We ran r²SCAN on triclinic Zn2In2GaGe in P1, No. 1 ((001)-plane biaxial strain: +1.6%, cell clamped out of plane) and found that its calculated bandgap energy is 0.0 eV.